Computed values

crystal; symmetry; case; method; remark; vacuum work function [eV]
BaAg2In2 (100); P4/nmm, #129; t_film = 7.2 Å; hybrid DFT (HSE06); doubtful: the cells may differ in a second way, such as a distortion that only some of them made, so their differences needn't come from the stated change; 3.17
PtNi2Cu5 (100); I4/mmm, #139; t_film = 5.4 Å; hybrid DFT (HSE06); doubtful; 4.47
Na2IrO4; C2/m; (001) surface, 10.4 Å film; DFT (r2SCAN); -; 4.63
LaYRuCu (110); F-43m, #216; t_film = 4.9 Å; WC; -; 1.98
Y2Co2Ga (100); Cmmm, #65; t_film = 5.6 Å; hybrid DFT (HSE06); doubtful; 3.38
YSc2S3 (11-20); P-3m1, #164; t_film = 5.6 Å; DFT (LDA); -; 3.11
AuO; I41/a; (110) surface, 4.8 Å film; DFT (r2SCAN); -; 6.32
Ru2Co3Al5; P4/mmm; (101) surface, 11.3 Å film; DFT-PBEsol; -; 4.04
Ru5Ni2; R-3m; (0001) surface, 14.8 Å film; DFT-PBEsol; -; 5.44
MgYNi2Si2 (11-20); P-3m1, #164; t_film = 4.0 Å; DFT (LDA); -; 4.15
Mg6InGa5; C2/m; (010) surface, 19.3 Å film; DFT (LDA); -; 3.68
Au3Al2 (0001); R-3m, #166; t_film = 10.3 Å; DFT (r2SCAN); -; 4.35
Zr2Nb (100); P4/nmm, #129; t_film = 8.3 Å; r²SCAN+SOC; -; 3.24
TiSn2; Fddd; (010) surface, 7.3 Å film; DFT-PBEsol; -; 4.07
WPt5 (10-10); R32, #155; t_film = 8.3 Å; DFT-PBEsol; -; 5.15
Ta4WC5; -; film with its surfaces parallel to the (100) planes, film thickness ~14 Å, {211}-oriented with respect to the parent cubic axes, Nb in place of the outermost Ta; mBEEF; -; 4.02
Ti6In2N; Fm-3m; (111) surface, 4.8 Å film; DFT (r2SCAN); -; 4.61
ZrTaSi; -; film with its surfaces parallel to the (001) planes, film thickness ~7 Å, plane indexed on the ordered lattice, Hf replacing the outermost Zr atoms; DFT-PBEsol; -; 3.44
Ta5Mo3; C2/m; (010) surface, 6.4 Å film; DFT (r2SCAN); -; 3.94
LaCoPO; -; film with its surfaces parallel to the (100) planes, ≈10 Å thick, La → Y substitution at the outermost La sites; DFT (r2SCAN); -; 4.13
NbRhAu (110); I4mm, #107; t_film = 9.5 Å; MGGAC; -; 4.88
BaIrAs2; Cmcm; (001) surface, 11.3 Å film; DFT-PBEsol; -; 3.40
YPtP (11-20); P-6m2, #187; t_film = 12.2 Å; WC; -; 4.08
HfZrVN3; Imm2; (010) surface, 4.4 Å film; hybrid DFT (HSE06); -; 2.26
MnFe3Ni2 (110); P4mm, #99; t_film = 6.0 Å; HSE12s; -; 4.39
MnCo5Ga4 (110); P4/mmm, #123; t_film = 8.0 Å; DFT (r2SCAN); doubtful; 4.78
V5Cr4Ni (110); P4/mmm, #123; t_film = 4.1 Å; DFT (r2SCAN); -; 4.67
NbW4 (100); C2/m, #12; t_film = 6.5 Å; HSE03; -; 4.33
Sc4Ru3Fe (100); I4/mmm, #139; t_film = 8.9 Å; hybrid DFT (HSE06); -; 3.87
MgYAu2 (110); P4/mmm, #123; t_film = 4.8 Å; DFT (r2SCAN); -; 3.52
Sc5TiIn6 (001); Immm, #71; t_film = 13.3 Å; HISS; -; 4.02
Ag2V3S6Se (10-10); P-62m, #189; t_film = 4.7 Å; hybrid DFT (HSE06); doubtful; 5.42